Computed values

- gas-phase reaction TaBr2F3 + HF → TaBrF4 + HBr: ωB97X-D3(BJ) Ta-Br distance (reacting bond in the first reactant) 2.42 Å, Ta-Br Mayer bond order (reacting bond in the first reactant) 1.19, Hirshfeld charge on the Ta in the first reactant 0.77 e, H-F distance (reacting bond in the second reactant) 0.93 Å, H-F Mayer bond order (reacting bond in the second reactant) 0.97
- gas-phase ligand-exchange reaction TaHBr4 + AlH3 → TaH2Br3 + AlH2Br: ωB97X-D3(BJ) Ta-Br distance (reacting bond in the first reactant) 2.41 Å, Ta-Br Mayer bond order (reacting bond in the first reactant) 1.21, Hirshfeld charge on the Ta in the first reactant 0.47 e, Al-H distance (reacting bond in the second reactant) 1.59 Å, Al-H Mayer bond order (reacting bond in the second reactant) 0.95, Hirshfeld charge on the Al in the second reactant 0.49 e
- product adduct in the gas-phase ligand-exchange reaction of TaHBr4 with AlH3 to give TaH2Br3 and AlH2Br, 2S+1 = 1: ωB97X-D3(BJ) Ta-Br distance (bond that the reaction breaks) 4.34 Å, Ta-Br Mayer bond order (bond that the reaction breaks) 0.00, Al-H distance (bond that the reaction breaks) 1.71 Å, Al-H Mayer bond order (bond that the reaction breaks) 0.41, Ta-H distance (bond that the reaction forms) 1.87 Å, Ta-H Mayer bond order (bond that the reaction forms) 0.51